crystal & symmetry & system & method & remark & result \\
\hline
HCOOH on Me-amd-precovered Rh(111) (2.5 Me-amd/nm²) & - & 1.57 nm² cell, Me-amd: N,N'-dimethylacetamidinate & rev-vdW-DF2 & this method missed its lab check on clean surfaces & chemisorption or physisorption energy (negative if bound) -0.89 eV \\
the gas-phase dissociation Pt(CO)2(NCMe)⁺ (rearranged) → Pt(CO)(NCMe) + CO⁺ & - & NCMe: acetonitrile & ωB97M-V//ωB97X-D3(BJ) & not checked against measurements; unsure, as CCSD(T) disagrees & 0 K dissociation energy 7.73 eV \\
amorphous In-Ga-O with In:Ga = 1:1 & - & Ga atom (bonded to 5 O; 2.64 Å from the defect) at an O vacancy (charge +2; the missing O was bonded to 2 In and 1 Ga; nearest metals In at 1.9 Å, In at 2.3 Å, Ga at 2.6 Å, Ga at 3.1 Å and In at 3.2 Å) & HSE06 on r2SCAN geometries & such values missed their lab check; a learned potential made the glass & gallium-71 quadrupolar coupling C_Q -35.6 MHz \\
monoclinic zirconium dioxide & - & Tc-for-Zr substitution, charge +2, spin 1/2, about C1 symmetry, nucleus: O with 1 Tc at 1.98 Å and 2 Zr at 2.12 to 2.13 Å, 1.98 Å from the atom with the most spin & HSE06 & - & smallest-magnitude principal value of the ¹⁷O hyperfine tensor 1.77 MHz; oxygen-17 hyperfine interaction tensor eigenvalue with the middle absolute value 6.94 MHz; ¹⁷O HFC principal value A$_{ii}$ (greatest in magnitude) -9.39 MHz; core-polarisation term of the isotropic ¹⁷O HFCC 0.41 MHz \\
interstitial F in amorphous In-Ga-Zn oxide (In:Ga:Zn = 5:1:3) & - & mean over sites & HISS & a learned potential made the glass; not checked against measurements; a lower hop is often missed; one hop doesn't show how mobile it is & lowest E$_{m}$ for one F hop, q = -1 1.07 eV \\
entrance-channel complex of the gas-phase SiH$_{2}$IOH + H$_{2}$O → SiH$_{2}$(OH)$_{2}$ + HI protolysis & - & multiplicity: singlet & ωB97X-D3(BJ) & - & Si–I separation for the bond that undergoes scission in the reaction 2.45 Å; bond order (Mayer) of the Si–I bond broken on going from reactants to products 1.05; H–O separation for the bond that undergoes scission in the reaction 0.97 Å; bond order (Mayer) of the H–O bond broken on going from reactants to products 0.97; distance between the Si and O atoms that become bonded in the reaction 3.61 Å; Mayer bond order (MBO) of the Si–O bond created during the reaction 0.00 \\
SiH$_{2}$I$_{2}$* → SiHI$_{2}$* + H* on CoSi(100) (Co/Si-terminated) with 0.6 nm⁻² of preadsorbed 1,4-diisopropyl-1,4-diazabutadiene & - & 1.56 nm² cell, iPr-dad: 1,4-diisopropyl-1,4-diazabutadiene & harmonic transition-state theory on rev-vdW-DF2 & this method missed its lab check on clean surfaces' barriers & log10 of the reactive sticking coefficient at 300 °C, neglecting site blocking by the layer 0.0 \\
non-crystalline In–Ga–Zn oxide with [In]:[Ga]:[Zn] = 3:1:2 & - & O atom (bonded to 1 In, 1 Ga and 1 Zn; 2.73 Å from the defect) at an O vacancy (charge 0; the missing O was bonded to 3 In and 1 Ga; nearest metals In at 1.9 Å, In at 2.1 Å, In at 2.3 Å, Ga at 2.9 Å and Zn at 3.3 Å) & r2SCAN & not checked against measurements; a learned potential made the glass; with the core hole its sign may differ & initial-state O 1s binding energy relative to the average for oxygen in the defect-free film -0.02 eV; defect-induced initial-state shift in the O 1s binding energy of the same atom 0.26 eV \\
4H-silicon carbide & - & complex formed by a vanadium-for-Si substitution and a C vacancy, 4H polytype, charge +1, spin 1, on the hexagonal site of C and the hexagonal site of Si, about C3v symmetry, nucleus: Si with 3 C at 1.86 Å, 2.95 Å from the atom with the most spin, mean of 3 alike & HSE06 & the isotropic part lacks core polarization & weakest principal silicon-29 hyperfine coupling -1.17 MHz; intermediate-magnitude principal value of the ²⁹Si hyperfine tensor 4.29 MHz; ²⁹Si HF tensor principal value A$_{ii}$ (largest in magnitude) 4.83 MHz \\
the aqueous reaction Si(CH3)2(OSiH3)(CH=CH2) + HF → SiF(CH3)2(CH=CH2) + SiH3(OH) & - & undissociated molecules at 1 mol/L in pure water, no explicit solvent & r2SCAN-D4/SMD//B3LYP-D4 & checked against only a few measurements; the continuum hydrates HF too weakly & free energy of reaction ΔG$_{r}$ (T = 25 °C) -36.8 kJ mol⁻¹ \\
zircon-type ZrSiO$_{4}$ & - & Si vacancy, μ$_{tot}$(q = 0) = 2 μB, μ$_{tot}$(q = -1) = 1 μB & HSE06 & the same atoms are lower as another defect; from an extrapolated curve; such barriers missed their lab check, and real ones can be far lower & height of the crossing point above the initial-state minimum in the configuration coordinate diagram, electron capture at q = 0 1.19 eV \\
bare (10$\bar{1}$0) face of GaN & - & C atom (bonded to O and W; one of 5 alike) of intact adsorbed W(CO)6, 1.01 nm⁻² coverage & r2SCAN+rVV10 & at best metastable, as a reacted form is lower & C-O bond distance 1.17 Å; C-W bond distance 2.00 Å; height h above the top non-H atom of the adsorbate-free slab 2.2 Å \\
Mn-doped SiGe (F-43m, 3.7×10²⁰ cm⁻³, 1.56% of Si sites substituted) & - & ordered alloy, periodic dopants in charge state q = 0, undoped lattice parameters from r2SCAN, w/o SOC & TASK on r2SCAN geometries & not checked against measurements; its carriers are neither clearly free nor bound; the valence band edge is ill-defined & ΔE$_{VBM}$ (doped − undoped, lowest sublevel, maj. spin) -0.244 eV; spectral weight of the lowest level of the split valence band edge (majority spin) 54 %; energy of the second-lowest majority-spin VBM-derived level relative to the undoped VBM 0.463 eV; 2nd-lowest E$_{v}$ sublevel spectral weight (majority spin) 44 % \\
amorphous In-Zn-O with In:Zn = 1:5 & - & Zn atom (bonded to 4 O; 3.69 Å from the defect) at interstitial H (charge -1; as a hydroxyl; nearest metals Zn at 2.4 Å, Zn at 2.4 Å, Zn at 2.6 Å, Zn at 2.8 Å and In at 2.9 Å) & r2SCAN & such values missed their lab check; a learned potential made the glass; it may ionize in a larger cell; metals trap two of the electrons, and in HSE06 such forms are almost never as stable as charge +1; the sign means little, as η is near 1 & C_Q(⁶⁷Zn) -18.1 MHz; electric field gradient asymmetry parameter 0.94 \\
rutile stannic oxide & P4$_{2}$/mnm & Pd-for-Sn substitution, charge +1, spin 1/2, about C2v symmetry, nucleus: Sn with 6 O at 2.06 to 2.09 Å, 4.87 Å from the atom with the most spin, mean of 4 alike & HSE06 & the isotropic part lacks core polarization & principal ¹¹⁹Sn hyperfine coupling constant of smallest magnitude 10.6 MHz; principal ¹¹⁹Sn hyperfine coupling constant of intermediate magnitude 12.0 MHz; A(¹¹⁹Sn) principal value (largest in magnitude) 12.0 MHz \\
reaction Si2Cl6* → SiCl2SiCl3* + Cl* on Si-terminated CoSi2(111) precovered with 2.7 Me-amd per nm² & - & 1.49 nm² cell, Me-amd: N,N'-dimethylacetamidinate & optB88-vdW//rev-vdW-DF2 & the same calculation in rev-vdW-DF2 missed its lab check on clean surfaces' barriers; the layer has a lower arrangement that the search missed; the barrier may be too low, as DFT didn't follow the whole path & barrier height from the adsorbed reactant to the transition state 0.18 eV; apparent activation barrier, referenced to the gas-phase reactant -0.61 eV \\
the reaction AlH2F* → AlH2* + F* on Al-terminated NiAl(100) & - & - & harmonic transition-state theory on r2SCAN+rVV10//rev-vdW-DF2 & the same calculation in rev-vdW-DF2 missed its lab check on barriers & decadic logarithm of the forward rate coefficient in s⁻¹ at 200 °C 7.6; decadic logarithm of the forward rate coefficient in s⁻¹ at 300 °C 8.4; decadic logarithm of the forward rate coefficient in s⁻¹ at 400 °C 9.0; log10(k$_{rev}$/s⁻¹) at 300 °C, per site at unit coverages 6.9; log10 of the reactive sticking coefficient at 300 °C 0.0 \\
amorphous InGaZnO$_{4}$ with a surface OH density of 6.9 nm⁻² & - & band of the rock of SiH3 bonded to O (mixed with the skeletal bend at SiH3 bonded to O; 2 modes per cell) at the reacting site before the step O-SiH3* + H2O → O-SiH2(OH)* + H2 (earlier: SiH3(NiPr2) binds at O-H and loses NiPr2 as HNiPr2), simulation cell of 1.2 nm² & r2SCAN+rVV10 & such values missed their lab check in r2SCAN+rVV10; one small patch, and a learned potential made the glass & harmonic wavenumber of the lowest mode in the band 720 1/cm; ω$_{harm}$ (highest mode of the band) 741 1/cm; harmonic IR band position for out-of-plane polarization 735 1/cm; IR frequency in the harmonic approximation, with the E-field along the surface 728 1/cm \\
the reaction Mo(acac)3* → Mo(acac)2* + acac* on Mo(110) precovered with 3.4 C2H5 per nm² & - & 1.75 nm² cell, acac: acetylacetonate & rev-vdW-DF2 & - & transition-state Mo–O bond length for the bond being broken 2.92 Å; rigid-slab imaginary frequency at the first-order saddle point, given as a positive number 52 1/cm; net charge on the adsorbate at the saddle point (Bader partitioning) -2.39 e; ZPVE correction to the forward barrier height 0.03 eV \\
ordered Hf$_{0.5}$Zr$_{0.5}$O$_{2}$ & Cmmm & Pt interstitial & DD-RSH-CAM & - & r$_{min}$(Pt–O), charge state q = +4 1.97 Å; r$_{min}$(Pt–O), charge state q = +2 1.98 Å; r$_{min}$(Pt–O), charge state q = 0 1.97 Å; r$_{min}$(Pt–O), charge state q = -2 2.28 Å; r$_{min}$(Pt–O), charge state q = -4 2.26 Å \\
hafnon (hafnium orthosilicate) & - & complex formed by a N-for-O substitution and Si on the Hf site, charge 0, Cs symmetry, local vibrational mode: the highest of 3, mainly a stretch of Si-N, in a phonon gap & r2SCAN & its lab check passed, but had no case like this; may depend on the cell's size and k-points & ω$_{harm}$ 811 1/cm; harmonic vibrational frequency with the defect's ¹⁴N replaced by ¹⁵N 795 1/cm; harmonic frequency with one ²⁸Si atom 1.77 Å from the defect's N replaced by ³⁰Si 807 1/cm \\
the reaction Ru(hfac)2(CO)2* + O* → Ru(CF3C(O)CC(CF3)O)(hfac)(CO)2* + OH* on Ru(0001) precovered with 5.0 O per nm² & - & 1.59 nm² cell, hfac: hexafluoroacetylacetonate & rev-vdW-DF2 & - & transition-state C–H bond length for the bond being broken 1.58 Å; transition-state H–O distance for the bond being formed 1.11 Å; rigid-slab imaginary frequency at the first-order saddle point, given as a positive number 562 1/cm; net charge on the adsorbate at the saddle point (Bader partitioning) -1.97 e; ZPVE correction to the forward barrier height -0.17 eV \\
bare (100) face of MgO & - & surface Mg atom (bonded to 5 O, and to F of the adsorbate; 0.2 Å above the adsorbate-free surface's top heavy atom; one of 2 alike) beside reacted NF3 (split into FN (on Mg and O) and 2 × F (on Mg)), 0.71 nm⁻² coverage & r2SCAN on r2SCAN+rVV10 geometries & other products may be lower & initial-state Bader charge of Mg (no core hole) 1.68 e; Bader charge of Mg with the core hole (hole charge included) 2.29 e \\
non-crystalline In–Ga–Zn oxide with [In]:[Ga]:[Zn] = 10:1:1 & - & O atom (neighbours Zn at 1.90 Å (which has 5 O), In at 2.13 Å (5 O), In at 2.14 Å (6 O)), defect-free, melt-quenched sample 5, broadened by 1 eV, energy scale aligned to the experimental peak of ZnO & r2SCAN with a full core hole & such values missed their lab check; a learned potential made the glass & X-ray absorption peak energy E$_{p}$ (O K edge, 5th of 5 peaks) 545.8 eV \\
phosphorus & Cmce & A17 type, a < c < b, [010] tensile loading with all other stress components relaxed & r2SCAN+rVV10 & not checked against measurements; approximate; only a few wavevectors were tested & σ$_{true}$ at first loss of stability (elastic instability) 1.73 GPa; engineering strain at which the crystal first becomes unstable in tension 5.9 % \\
amorphous In-Ga oxide (In:Ga = 1:2) & - & Ga atom (with a share of the trapped electrons; neighbours O at 1.88, 1.96 and 2.00 Å; nearest metal In at 2.77 Å; 1.57 Å from the defect) at an O vacancy holding one H (charge -1; as H on metal; the missing O was bonded to 3 Ga; nearest metals Ga at 1.6 Å, In at 2.2 Å, Ga at 2.3 Å, Ga at 2.9 Å and Ga at 3.4 Å) & LAK ΔSCF on r2SCAN geometries & not checked against measurements; a learned potential made the glass; metals trap two of the electrons, and in HSE06 such forms are almost never as stable as charge +1; without the cell's charged background, about 0.2 eV higher per unit of positive charge & Ga 2p chemical shift in binding energy, referenced to the average of all Ga sites in the defect-free film -0.69 eV \\
A-type lanthana & - & O self-interstitial, M$_{tot}$ = 0 μ_B at q = 0, M$_{tot}$ = 1 μ_B at q = -1, metastable state at q = -1 & HISS & one charge is never the lowest (negative U); the host itself traps this carrier about as well; this method missed its lab check & acceptor ionization energy (0/-1) 5.63 eV; charge-state transition level (0/-1) under the CBM 0.26 eV \\
the aqueous cleavage of the Si-N bond of SiCl(OH)2-NHSiH3 (a cluster model of nitride with leftover Cl) by two HF & - & 3 further explicit waters, etchant at 1 mol/L, its parts already together, associative path & ωB97M-V/SMD//B3LYP-D4 & this method missed its lab check & electronic energy change from the isolated reactants to the product complex -148.4 kJ mol⁻¹ \\
adsorbed ZnCl$_{2}$ on W(110) & - & - & RPBE//rev-vdW-DF2 & the same calculation in rev-vdW-DF2 missed its lab check; some starts fell apart, so it may be short-lived & chemisorption or physisorption energy (negative if bound) -1.20 eV; ΔE$_{f}$ (vs. Zn(s), HCl(g), H$_{2}$(g)) -2.26 eV \\
Al(CH3CH(CH2)CH3)I2 adsorbed on Al/Cu-terminated θ-CuAl2(101) & - & - & rev-vdW-DF2 & some starts fell apart, so it may be short-lived & minimum bond length from adsorbed-species aluminum to surface copper 2.37 Å; minimum bond length from adsorbed-species iodine to surface aluminum 2.71 Å; Al-C bond length of the adsorbed species 1.98 Å; maximum C-C bond length within the adsorbate 1.54 Å; longest Al–I bond in the adsorbed species 2.89 Å \\
(OH + H)/Si$_{0.5}$Ge$_{0.5}$(100) (Si–OH and Ge–H on each dimer, alternate sides of the row) & - & reacted hexafluorobutadiene (inserted into a surface Ge-Si bond), 0.82 nm⁻² coverage & r2SCAN on r2SCAN+rVV10 geometries & one random arrangement of the alloy; other products may be lower & adsorption-induced vacuum level shift ΔE$_{vac}$ (relative to the surface without adsorbate) 0.29 eV \\
Os$_{2}$Al$_{3}$ & I4/mmm & free-standing 1.42 nm thick (001) film, 10 atomic layers thick, terminated on each side by Al 1.26 Å above the next Os plane before relaxation, current in the [110] direction at 300 K & PBEsol on rescaled r2SCAN geometries & not checked against measurements & ballistic conductance normalised to width 9.48 G₀/nm; conductance per unit cross-section in the ballistic limit 0.519 ×10¹⁵ S/m²; bulk-normalized ballistic conductance per area 0.895; electrical conductivity normalized to the bulk value for the same constant relaxation time 1.09 \\